Calculated properties

amorphous SiO2 with 4.1 OH per nm², tricarbonyl(1,3-cyclohexadiene)ruthenium adsorbed on a full inhibitor layer of (dimethylamino)trimethylsilane (bound by SiMe3(NMe2) + H* → SiC3H9* + C2H7N; 2.8 per nm²), less one molecule per cell,, 1.45 nm² cell by r²SCAN+rVV10 (remark: not checked against measurements; one patch of a glass that a learned potential made; the slab has a lower form) => adsorption energy of the intact molecule, negative when bound -0.69 eV